crystal & symmetry & case & functional & remark & result \\
\hline
tetragonal LaRh$_2$Ti$_2$ & I4/mmm & Ba$_\text{La}$ defect, substituted fraction x = 1/5 & BEEF-vdW & doubtful: it includes the strain energy of another functional's geometry & substitution energy 1.16 eV \\
monoclinic GaRhSe$_3$ & P2$_1$/m & nanosheet, 1 layer thick & HSE06+D3 & - & calculated smallest direct gap 1.788 eV \\
cubic BiGdPd & F$\bar{4}$3m & - & r2SCAN & - & net moment 2.33 μB per atom \\
monoclinic Ag$_2$Au$_4$Sn$_3$ & C2/m & - & PBEsol & - & volume 19.7 Å³ per atom \\
(100)-oriented orthorhombic AgPt$_5$ surface & Cmmm & slab thickness = 7.9 Å & BEEF-vdW & doubtful: it includes the strain energy of another functional's geometry & surface energy 1.60 J/m² \\
monoclinic As$_2$Ga$_5$InN$_3$P & Cm & - & r2SCAN & - & volume 17.1 Å³ per atom \\
CoGe$_2$La & - & film with its surfaces parallel to the (001) planes, ~8 Å thick, outermost Co replaced by Cu & LDA & - & work function 4.07 eV \\
Mg5Pt3 & I4/mcm & (101) surface, 4.7 Å film & HSE06 & doubtful & density of states within about 0.2 eV of the Fermi level 0.316 states/eV per atom \\
(001)-oriented orthorhombic Hf$_5$Ru$_6$Sn surface & Immm & slab thickness = 6.8 Å & r2SCAN & - & surface energy 2.75 J/m² \\
Br$_6$NaRb$_2$Rh & - & film with its surfaces parallel to the (10$\bar{1}$0) planes, ~13 Å thick, indexed on the ordered crystal's axes, outermost Rb replaced by K & sX-LDA & - & calculated smallest direct gap 3.132 eV \\
Al3B3As4Sb2 & P3m1 & Te substituting for As (site 2 of 4), 1 in 12 & TPSS & doubtful: it includes the strain energy of another functional's geometry & substitution energy 0.71 eV \\
TaNbSn4 & I4/mcm & As substituting for Sn, 1 in 16 & r2SCAN-L & doubtful: it includes the strain energy of another functional's geometry & substitution energy -0.34 eV \\
rhombohedral InSbTe$_2$ & R3m & - & r2SCAN & - & lowest optical phonon at the zone centre (negative if imaginary) 53.73 cm⁻¹ \\
triclinic Cd$_3$HgS$_5$Zn & P1 & neutral V$_\text{Cd}$ defect (site 3 of 3), 30 atoms per supercell & mBEEF & - & calculated widest gap near the Fermi level 1.606 eV; calculated gap between filled and empty levels 0.000 eV \\
(11$\bar{2}$0)-oriented rhombohedral CaZn surface & R$\bar{3}$m & slab thickness = 10.9 Å & HSEsol & - & calculated band gap 0.00 eV \\
AlBiO3 & C2/m & - & r2SCAN & - & energy of formation -2.27 eV per atom \\